Calculated properties

compound & system & method & remark & silicon 2p binding energy minus its average over the interior of the Si layer [eV] & initial-state (IS) term of the Si 2p core-level shift (CLS) with the mean line inside the Si taken as zero [eV] & final-state part of the Si 2p CLS (vs. Si interior mean) [eV] \\
\hline
model structure 2 for the SiO₂-on-Si(111) system & Si atom (bonded to 4 O at 1.61 to 1.62 Å; 4.9 Å into the amorphous SiO2 from the interface) in a stack & PBEsol ΔSCF on HSE06 geometries & atoms' shifts narrowly missed their lab check; one small model of the interface; the frozen core made Si's shifts 12% too large in test molecules; includes this model's interface dipole & 3.59 & 1.29 & 2.30 \\